{"compound": "SrN3Cl", "space_group": "P21/m", "method": "hybrid DFT (HSE06)", "calculated band-gap energy [eV]": 5.63}